Computed values

RhZrY (space group Pmmn) / r2SCAN / formation energy -0.6 eV/atom
C$_5$H$_7$N$_2$O$_3$PZn (space group P2$_1$/c) / r²SCAN+rVV10 / formation energy -0.6 eV/atom
AlPd$_2$Zr$_2$Sb (space group I$\bar{4}$2d) / r2SCAN / formation energy -0.8 eV/atom
InRu$_3$Ta$_2$ (space group P4/mmm) / r2SCAN / formation energy -0.4 eV/atom
Rh$_3$Ni (space group P4/mmm) / r2SCAN / formation energy 0.0 eV/atom
BaPdSi4 (space group C2/m) / r2SCAN / formation energy -0.3 eV/atom
CsTlCl4 (space group P21/c) / r²SCAN+rVV10 / formation energy -1.4 eV/atom
SnNi$_4$Sc (space group F$\bar{4}$3m) / r2SCAN / formation energy -0.4 eV/atom
Zn$_2$RhNi$_2$ (space group C2/m) / r2SCAN / formation energy -0.2 eV/atom
BaHfP$_2$O$_8$ (space group P$\bar{3}$) / r2SCAN / formation energy -3.1 eV/atom
Y5Si4 (space group P21/c) / r2SCAN / formation energy -0.8 eV/atom
Ag2SiSe3 (space group Cmc21) / r²SCAN+rVV10 / formation energy -0.3 eV/atom
BaInF6 (space group #13) / r2SCAN / formation energy -2.9 eV/atom
WIn$_2$O$_6$ (space group P2$_1$2$_1$2$_1$) / r2SCAN / formation energy -2.0 eV/atom
VYSb$_3$ (space group Pbcm) / r2SCAN / formation energy -0.6 eV/atom
Pd7Bi2SbAs2 (space group I4/mmm) / r2SCAN / formation energy -0.3 eV/atom